Cs2AlH5 (space group P4/mmm, no. 123); DFT-HSE06; D_calc 3.122 g/cm3; mean nearest-neighbor separation 2.080 Å; unit-cell parameter a 6.390 Å; lattice constant c 3.879 Å; ⟨dNN⟩ for H 1.772 Å
orthorhombic CaTiO3 (space group Pnma), (001) surface, 10.7 Å film; HSEsol; calculated band gap Eg 4.18 eV [lab value: bulk CaTiO3 (Pnma): band gap 3.6 eV (approximate)]
InGa2Sn (space group P4/nmm, no. 129); DFT-PBEsol (remark: doubtful); near-Fermi-level density of states (DOS, window half-width ≈ 0.2 eV) 0.520 states/eV per atom
InGa2AlN2P2 (space group P1); DFT-r2SCAN; D_calc 4.716 g/cm3; mean nearest-neighbor separation 2.100 Å; unit-cell parameter a 6.894 Å; lattice parameter b 6.928 Å; lattice constant c 7.115 Å; ⟨dNN⟩ for In 2.203 Å
HgZn7S8 (space group Cm, no. 8), neutral sulfur vacancy (VS) (site 1 of 8), 32-atom cell, from the pure elements; DFT-HSE06 (remark: doubtful: it includes the strain energy of another functional's geometry); formation enthalpy 3.96 eV
Pd2NiTe6 (space group P-31m, no. 162), (10-10) face, 6.0 Å film; PET-OMat-S (machine-learned potential); E_surf 0.48 J m⁻²
Pt4S3Te5 (space group P3m1, no. 156), neutral sulfur vacancy (VS) (site 1 of 3), 36-atom cell; optB88-vdW; near-Fermi-level density of states (DOS, window half-width ≈ 0.4 eV) 0.388 states/eV per atom
Mg2VRh5B2 (space group P4/mbm, no. 127), iron at the vanadium position (Fe_{V}), 1 in 4; PET-OMat-S (machine-learned potential); substitutional energy 0.27 eV
TiNb3C2N2 (space group R3m, no. 160), oxygen at the carbon position (OC) (next to 3 Nb and 3 Ti), 1 in 8; DFT-r2SCAN; unit-cell parameter a 3.120 Å; lattice constant c 30.61 Å; avg. dopant–NN distance (6 neighbors) 2.268 Å; volume change per atom -0.070 %
Mg2Ir3Zn3 (space group Amm2, no. 38), (010) face, 5.9 Å film; MACE-MPA-0 (machine-learned potential); E_surf 1.35 J m⁻²
Zr6AlGaP (space group P-6); DFT-HSE06; volume per atom 20.1 A^3/atom
BSe (space group Fmm2), sheet, 4 layers; r²SCAN+D3(BJ); electron affinity χ 3.05 eV